First-principles data

Q: What does LDA give for Ca2IrO4 (Cmce)?
A: The formation enthalpy is -2.57 eV/atom.

Q: What does PBE give for NaAg4Br5 (C2/m)?
A: The formation enthalpy is -0.64 eV/atom.

Q: What does PBE give for MoTaC₂ (P4/mmm, tetragonal)?
A: The formation enthalpy is -0.27 eV/atom.

Task: estimate the LDA result for HfMoN2 (P4/mmm).
Answer: formation enthalpy -1.32 eV/atom

Q: What does r2SCAN+SOC give for RhCu5Al6 (Pmmm) (remark: doubtful: it includes the strain energy of another functional's geometry)?
A: The formation enthalpy is -0.38 eV/atom.

Task: estimate the PBE result for ordered SrTi₀.₅Hf₀.₅O₃ (Amm2, orthorhombic).
Answer: formation enthalpy -3.22 eV/atom

Task: estimate the PBE result for Hf₃Si₃N₈ (P6̄, hexagonal) (remark: doubtful: it includes the strain energy of another functional's geometry).
Answer: formation enthalpy -1.22 eV/atom

Task: estimate the MACE-MPA-0+D3(BJ) (machine-learned potential) result for Ba2ZrTiO6 (P4/mmm).
Answer: formation enthalpy -3.38 eV/atom

Task: estimate the LDA result for Ge₂SbInS₅ (P3m1, trigonal) (remark: doubtful: it includes the strain energy of another functional's geometry).
Answer: formation enthalpy -0.40 eV/atom

Task: estimate the PBEsol result for anti-K2NiF4-type Ba₄As₂O.
Answer: formation enthalpy -1.50 eV/atom

Task: estimate the SevenNet-l3i5 (machine-learned potential) result for TaTiO₄ (Cmmm, orthorhombic).
Answer: formation enthalpy -2.85 eV/atom

Q: What does vdW-DF give for CrCo3 (R-3m) (remark: doubtful: it includes the strain energy of another functional's geometry)?
A: The formation enthalpy is 0.13 eV/atom.